Simulation summary

Crystal  Symmetry  Functional  Mean atomic volume [Å3/atom]
FrRbK2OCl2  I4mm  r²SCAN+D3(BJ)-ATM  32.1